Within LDA, InAlO<sub>3</sub> (No. 194) (biaxially strained by +2% in the (10-10) plane) is found to have a V/N of 10.9 Å³ per atom.
Within PBE, Ge3Si13 (Cm) (-0.8% biaxial strain in the (001) plane) is found to have a V/N of 20.8 Å³ per atom.
Within PBEsol, a sheet of NbMoO4 is found to have a WF of 7.36 eV.
BaPbZr2O6 (Amm2) (-2% biaxial strain in the (100) plane) was studied in PET-OMAD-S+D3(BJ) (machine-learned potential), where its E(ε) − E(0) equals 12.36 meV per atom and its average in-plane normal stress (+ tensile, − compressive) equals -7.283 GPa.